First-principles data

Calculations on Pb(111) on fluorite-structured CaF₂(111) with r²SCAN+rVV10 with HSE06 band edges yield a ΦBn of 3.66 eV.
With r²SCAN+rVV10 with HSE06 band edges, we obtain for the graphite/1L-WS₂ contact (remark: this method failed a lab check: a barrier's change between two contacts, against spectra) a ΦBn of 0.718 eV and a ΦBp of 1.35 eV.
Calculations on the Au(110)/RbYS₂(10-14) interface with r²SCAN+rVV10 with HSE06 band edges (remark: this method failed a lab check: a barrier's change between two metals on one substrate) yield a ΦBn of 1.02 eV and a ΦBp of 2.20 eV.
With r²SCAN with HSE06 band edges, we obtain for PtSi on a GaP(110) substrate (remark: this method failed a lab check: a barrier's change between two contacts on one III–V crystal; this method failed a lab check: a barrier's change between two nitrides or other such compounds on Si or Ge) a ΦBn of 1.53 eV and a ΦBp of 0.708 eV.
Calculations on the ZrN(100)/CaO(100) interface with r²SCAN+rVV10 with HSE06 band edges (remark: this method failed a lab check: a barrier's change between two metals on one substrate) yield a ΦBn of 0.653 eV and a ΦBp of 4.66 eV.
Calculations on the Al(111)/KInTe₂(110) interface, lattice match 2 with r²SCAN+rVV10 with HSE06 band edges (remark: this method failed a lab check: a barrier's change between two metals on one substrate) yield a ΦBn of 0.811 eV and a ΦBp of 0.799 eV.
With r²SCAN+rVV10 with HSE06 band edges, we obtain for the YMg(100)/AlInAs₂(001) [zincblende (100)] interface (remark: this method failed a lab check: a barrier's change between two metals on one substrate) a ΦBn of 0.586 eV and a ΦBp of 0.812 eV.
Calculations on P4/mbm Ta3B2(100) on P3121 Te(10-10) with r²SCAN+rVV10 with HSE06 band edges (remark: this method failed a lab check: a barrier's change between two metals on one substrate) yield a ΦBn of 0.459 eV and a ΦBp of -0.0472 eV.
Calculations on the Hf(10-10)/HfS₃(001) interface with r²SCAN+rVV10 with HSE06 band edges (remark: this method failed a lab check: a barrier's change between two metals on one substrate) yield a ΦBn of -0.237 eV and a ΦBp of 2.18 eV.
With r²SCAN+rVV10 with HSE06 band edges, we obtain for Fm-3m Ag(111) on Pnma ThS2(001), fit 2 (remark: this method failed a lab check: a barrier's change between two metals on one substrate) a ΦBn of 0.121 eV and a ΦBp of 1.53 eV.
With r²SCAN+rVV10 with HSE06 band edges, we obtain for the ScAl₃(110)/SrBiO₃(010) interface (remark: this method failed a lab check: a barrier's change between two metals on one substrate) a ΦBn of -0.392 eV and a ΦBp of 1.48 eV.
Calculations on the WB(001)/6H SiC(10-10) interface with r²SCAN+rVV10 with HSE06 band edges (remark: this method failed a lab check: a barrier's change between two metals on one substrate) yield a ΦBn of 1.47 eV and a ΦBp of 1.45 eV.
With r²SCAN+rVV10 with HSE06 band edges, we obtain for the Mn₂Au(110)/AlF₃(0001) interface (remark: this method failed a lab check: a barrier's change between two metals on one substrate) a ΦBn of 3.29 eV and a ΦBp of 7.45 eV.
Calculations on Pm-3m Cu3Au(100) on Fm-3m SrO(100) with r²SCAN+rVV10 with HSE06 band edges (remark: this method failed a lab check: a barrier's change between two metals on one substrate) yield a ΦBn of 2.54 eV and a ΦBp of 2.24 eV.
With r²SCAN+rVV10 with HSE06 band edges, we obtain for Cu3Au(111) on PbF2(111) (fluorite structure) a ΦBn of 2.21 eV.
In the lab, In on Si shows a Schottky barrier for electrons of 0.66 eV (n-type Si, electrochemically deposited polycrystalline metal, I-V). Calculations on In on a Si(110) substrate with r²SCAN with HSE06 band edges yield a ΦBn of 0.710 eV and a ΦBp of 0.409 eV.
Calculations on P63/mmc Zn(0001) on Fm-3m Rb2Se(111) with r²SCAN+rVV10 with HSE06 band edges (remark: this method failed a lab check: a barrier's change between two metals on one substrate) yield a ΦBn of 0.602 eV and a ΦBp of 2.03 eV.
With r²SCAN+rVV10 with HSE06 band edges, we obtain for the NiGe(101)/AlAs(110) interface (remark: this method failed a lab check: a barrier's change between two metals on one substrate) a ΦBn of 0.931 eV and a ΦBp of 1.05 eV.
Calculations on the ZrSi₂(010)/MgO₂H₂(0001) interface with r²SCAN+rVV10 with HSE06 band edges (remark: this method failed a lab check: a barrier's change between two metals on one substrate) yield a ΦBn of 1.39 eV and a ΦBp of 5.15 eV.
With r²SCAN+rVV10 with HSE06 band edges, we obtain for the Zn(0001)/1L-PdSe₂ contact (remark: this method failed a lab check: a barrier's change between two contacts, against spectra) a ΦBn of 0.756 eV and a ΦBp of 1.49 eV.
Calculations on the AlB2-type YSi₂(10-10)/CoAl₂O₄(100) interface with r²SCAN+rVV10 with HSE06 band edges (remark: this method failed a lab check: a barrier's change between two metals on one substrate) yield a ΦBn of 2.88 eV and a ΦBp of 2.21 eV.
Calculations on the cubic NbN(100)/CuFeO₂(01-12) interface with r²SCAN+rVV10 with HSE06 band edges (remark: this method failed a lab check: a barrier's change between two metals on one substrate) yield a ΦBn of 0.726 eV and a ΦBp of 0.990 eV.
Calculations on the TiN(100)/SrSnO₃(010) interface with r²SCAN+rVV10 with HSE06 band edges (remark: this method failed a lab check: a barrier's change between two metals on one substrate) yield a ΦBn of -0.572 eV and a ΦBp of 4.15 eV.
Calculations on the YSe(100)/NaBiO₃(0001) interface with r²SCAN+rVV10 with HSE06 band edges (remark: this method failed a lab check: a barrier's change between two metals on one substrate) yield a ΦBn of -0.764 eV and a ΦBp of 3.40 eV.